DFT results

formula	system	method	remark	result
amorphous Al3O3N network	reaction Al-N + HCl → Al-Cl + H-N of one molecule with one Al-N bond, for a single site chosen for its low-energy transition state, bond length 1.87 Å, the Al under attack bound to 2 O and 2 N and the departing N to 4 Al, Al–N–Al angles to the bond 82°, 110° and 156°	PBE0-D3(BJ) on r2SCAN+rVV10 geometries	a learned potential made the glass	calculated gap of the cell at Γ (before the molecule comes) 5.35 eV
amorphous SrTiO3 network	reaction Ti-O + HF → Ti-F + H-O of one molecule with one Ti-O bond, at one 1.8 Å bond picked as typical, with the attacked Ti bonded to 4 O, and the leaving O to 1 Ti and 4 Sr at angles of 83°, 86°, 106° and 120° to the bond	PBE0-D3(BJ) on r2SCAN+rVV10 geometries	a learned potential made the glass; the molecule falls apart with no barrier; the attacked bond doesn't fully break	calculated gap of the cell at Γ (in the product) 5.21 eV
amorphous Ta2O5	reaction Ta-O + HBr → Ta-Br + H-O of one molecule with one Ta-O bond, at one 1.9 Å bond picked for a low transition state and for a low product, with the attacked Ta bonded to 5 O, and the leaving O to 2 Ta at an angle of 147° to the bond	PBE0-D3(BJ) on r2SCAN+rVV10 geometries	a learned potential made the glass; the attacked bond doesn't fully break	calculated gap of the cell at Γ (at the transition state) 4.91 eV; calculated gap of the cell at Γ (in the product) 4.80 eV
borophosphosilicate glass with three B and two P to 14 Si (modelled as Si28B6P4O75)	reaction Si-O + HBr → Si-Br + H-O of one molecule with one Si-O bond, at one 1.62 Å bond picked as typical, with the attacked Si bonded to 4 O, and the leaving O to 2 Si at an angle of 142° to the bond	PBE0-D3(BJ) on r2SCAN+rVV10 geometries	the glass is a bond-switching model; the attacked bond doesn't fully break	calculated gap of the cell at Γ (at the transition state) 4.96 eV; calculated gap of the cell at Γ (in the product) 6.30 eV
amorphous InGaZnO4	reaction Zn-O + HCl → Zn-Cl + H-O of one molecule with one Zn-O bond, at one 1.95 Å bond picked as typical, with the attacked Zn bonded to 4 O, and the leaving O to 2 Zn and 2 In at angles of 93°, 93° and 127° to the bond	PBE0-D3(BJ) on r2SCAN+rVV10 geometries	a learned potential made the glass; the molecule falls apart with no barrier; the attacked bond doesn't fully break	calculated gap of the cell at Γ (in the product) 3.32 eV
amorphous SiOCN with 11% H (modelled as Si40O40N18C10H14)	reaction Si-N + CH3OH → Si-OCH3 + H-N of one molecule with one Si-N bond, at one 1.74 Å bond picked for a low transition state, with the attacked Si bonded to 1 O and 3 N, and the leaving N to 3 Si at angles of 110° and 115° to the bond	r2SCAN+rVV10	the glass is a bond-switching model	calculated gap of the cell at Γ (before the molecule comes) 4.34 eV; calculated gap of the cell at Γ (with the molecule beside it, before it reacts) 4.35 eV